Calculated properties

the reaction HfCl(NH3)(g) + e⁻ → HfCl⁻(g) + NH3(g) was studied in B2GP-PLYP-D3(BJ)//ωB97X-D3(BJ) (remark: not checked against measurements), where its Eth (thermochemical, 0 K) equals 0.82 eV.
Within ωB97M-V//ωB97X-D3(BJ), electron-impact cracking of Mo(OAc)3 gas to Mo(OAc)2⁺ + OAc + 2e⁻ (remark: not checked against measurements) is found to have an Eth (thermochemical, 0 K) of 11.57 eV.
the gas-phase dissociative electron attachment e⁻ + AlMe2(OSiH3) → AlMe(OSiH3) + CH3⁻ was studied in ωB97M-V//ωB97X-D3(BJ) (remark: not checked against measurements), where its Eth (thermochemical, 0 K) equals 3.57 eV.
the gas-phase dissociative electron attachment e⁻ + AlHEt → AlH⁻ + C2H5 was studied in r2SCAN-D4//ωB97X-D3(BJ) (remark: not checked against measurements), where its Eth (thermochemical, 0 K) equals 1.40 eV.
the process CHF2Br(g) + e⁻ → CHFBr(g) + F⁺(g) + 2e⁻ was studied in B2GP-PLYP-D3(BJ)//ωB97X-D3(BJ) (remark: this method's mean absolute error is over its lab check's limit), where its Eth (thermochemical, 0 K) equals 22.30 eV.
Within ωB97M-V//ωB97X-D3(BJ), the gas-phase dissociative ionization e⁻ + Fe(C2Me2)(CO)3 → Fe(CO)3⁺ + MeC≡CMe + 2 e⁻ (C2Me2: 2-butyne) (remark: not checked against measurements; far from the other functionals) is found to have an Eth (thermochemical, 0 K) of 8.25 eV.
Within ωB97M-V//ωB97X-D3(BJ), the gas-phase dissociative electron attachment e⁻ + VOBr2 → VOBr⁻ + Br (remark: not checked against measurements; unsure, as CCSD(T) disagrees) is found to have an Eth (thermochemical, 0 K) of 1.39 eV.
the gas-phase dissociative electron attachment e⁻ + SbO2(OH) → SbO2 + OH⁻ was studied in ωB97M-V//ωB97X-D3(BJ) (remark: not checked against measurements), where its Eth (thermochemical, 0 K) equals 1.00 eV.
the gas-phase dissociative electron attachment e⁻ + Cu(NMe2)2 → Cu(NMe2) + NMe2⁻ was studied in r2SCAN-D4//ωB97X-D3(BJ) (remark: not checked against measurements), where its Eth (thermochemical, 0 K) equals 2.61 eV.
the gas-phase dissociative electron attachment e⁻ + Te(vinyl)Cl → TeCl⁻ + C2H3 was studied in CCSD(T)//ωB97X-D3(BJ) (remark: not checked against measurements), where its Eth (thermochemical, 0 K) equals 0.28 eV.
Within ωB97M-V//ωB97X-D3(BJ), the gas-phase ion-pair formation e⁻ + SnH3(vinyl) → SnH3⁻ + C2H3⁺ + e⁻ (remark: not checked against measurements) is found to have an Eth (thermochemical, 0 K) of 9.81 eV.
Within ωB97M-V//ωB97X-D3(BJ), the gas-phase dissociative ionization e⁻ + i-C3F7I → i-C3F7⁺ + I + 2 e⁻ (parent molecule: heptafluoro-2-iodopropane) is found to have an Eth (thermochemical, 0 K) of 12.01 eV.
Within CCSD(T)//ωB97X-D3(BJ), the formation of the ScH2⁺/NH2⁻ ion pair in electron collisions with free ScH2(NH2) molecules (remark: not checked against measurements; a ground state's spin is unsure) is found to have an Eth (thermochemical, 0 K) of 10.55 eV.
Within PBE0-D3(BJ)//ωB97X-D3(BJ), the EI fragmentation SnCl2(NH2)2 + e⁻ → [NH2]⁺ + SnCl2(NH2) + 2e⁻ (gas phase) (remark: not checked against measurements) is found to have an Eth (thermochemical, 0 K) of 13.98 eV.
Within PBE0-D3(BJ)//ωB97X-D3(BJ), fragmentation of a free InI molecule into the In⁻ anion and atomic iodine upon electron capture (remark: not checked against measurements; an atom's spin-orbit lowering may be too small) is found to have an Eth (thermochemical, 0 K) of 2.87 eV.
the gas-phase dissociative ionization e⁻ + InEt2Cl → InEtCl⁺ + C2H5 + 2 e⁻ was studied in CCSD(T)//ωB97X-D3(BJ) (remark: not checked against measurements), where its Eth (thermochemical, 0 K) equals 9.29 eV.
the gas-phase dissociative ionization e⁻ + iPr-fmd → (CH3)2CHNCH⁺ + NiPr + 2 e⁻ (parent molecule: the neutral radical of the N,N'-diisopropylformamidinato ligand) was studied in B2GP-PLYP-D3(BJ)//ωB97X-D3(BJ) (remark: not checked against measurements), where its Eth (thermochemical, 0 K) equals 9.44 eV.
the gas-phase dissociative electron attachment e⁻ + i-C3F7OCH3 → (CF3)2CFOCH2⁻ (rearranged) + H (parent molecule: heptafluoroisopropyl methyl ether) was studied in r2SCAN-D4//ωB97X-D3(BJ) (remark: not checked against measurements), where its Eth (thermochemical, 0 K) equals 1.46 eV.
Within PBE0-D3(BJ)//ωB97X-D3(BJ), ion-pair production in the gas phase (e + TaCl4(OSiH3) → TaCl3(OSiH3)⁺ + Cl⁻ + e) (remark: not checked against measurements) is found to have an Eth (thermochemical, 0 K) of 6.83 eV.
dissociative electron capture by La(SiH3)3 in the gas phase giving La(SiH3)2 + SiH3⁻ was studied in B2GP-PLYP-D3(BJ)//ωB97X-D3(BJ) (remark: not checked against measurements), where its Eth (thermochemical, 0 K) equals 1.12 eV.
Within r2SCAN-D4//ωB97X-D3(BJ), the gas-phase dissociative electron attachment e⁻ + Sb(NMe2)3 → Sb(NMe2)2 + NMe2⁻ (remark: not checked against measurements) is found to have an Eth (thermochemical, 0 K) of 1.67 eV.
Within r2SCAN-D4//ωB97X-D3(BJ), the gas-phase dissociative electron attachment e⁻ + SiMe3(SH) → SiMe3⁻ + SH (remark: not checked against measurements) is found to have an Eth (thermochemical, 0 K) of 3.19 eV.
Within r2SCAN-D4//ωB97X-D3(BJ), the gas-phase dissociative electron attachment e⁻ + HfCl2(OMe) → HfCl2⁻ + OCH3 (remark: not checked against measurements) is found to have an Eth (thermochemical, 0 K) of 4.07 eV.
Within PBE0-D3(BJ)//ωB97X-D3(BJ), the gas-phase dissociative electron attachment e⁻ + NbCl4(NCO) → NbCl3(NCO) + Cl⁻ (remark: not checked against measurements) is found to have an Eth (thermochemical, 0 K) of -0.52 eV.
the process NClBr2(g) + e⁻ → NClBr(g) + Br⁺(g) + 2e⁻ was studied in B2GP-PLYP-D3(BJ)//ωB97X-D3(BJ) (remark: not checked against measurements), where its Eth (thermochemical, 0 K) equals 12.75 eV.
Within ωB97M-V//ωB97X-D3(BJ), the gas-phase dissociative ionization e⁻ + SiH2(NMe2) → SiH(NMe2)⁺ + H + 2 e⁻ (remark: not checked against measurements) is found to have an Eth (thermochemical, 0 K) of 10.14 eV.
Within ωB97M-V//ωB97X-D3(BJ), the gas-phase ion-pair formation e⁻ + Rh(NH2)(chd) → Rh(chd)⁺ + NH2⁻ + e⁻ (chd: 1,3-cyclohexadiene) (remark: not checked against measurements) is found to have an Eth (thermochemical, 0 K) of 8.55 eV.
Within ωB97M-V//ωB97X-D3(BJ), the electron-attachment-induced cleavage of vapor-phase RhOF into neutral RhF and the atomic oxygen anion (remark: not checked against measurements; unsure, as CCSD(T) disagrees) is found to have an Eth (thermochemical, 0 K) of 2.47 eV.
Within r2SCAN-D4//ωB97X-D3(BJ), the gas-phase dissociative electron attachment e⁻ + WO2Me → W(O)Me⁻ + O (remark: not checked against measurements) is found to have an Eth (thermochemical, 0 K) of 6.54 eV.
Within r2SCAN-D4//ωB97X-D3(BJ), the gas-phase dissociative ionization e⁻ + Ta(NEt)H3 → Ta(NEt)H2 + H⁺ + 2 e⁻ (remark: not checked against measurements) is found to have an Eth (thermochemical, 0 K) of 16.94 eV.
the gas-phase dissociative ionization e⁻ + AlCl(OSiMe3) → Al(OSiMe3) + Cl⁺ + 2 e⁻ was studied in CCSD(T)//ωB97X-D3(BJ) (remark: not checked against measurements), where its Eth (thermochemical, 0 K) equals 15.84 eV.
the reaction Zr(OH)2(g) + e⁻ → Zr(OH)⁻(g) + OH(g) was studied in r2SCAN-D4//ωB97X-D3(BJ) (remark: not checked against measurements; a ground state's spin is unsure), where its Eth (thermochemical, 0 K) equals 4.92 eV.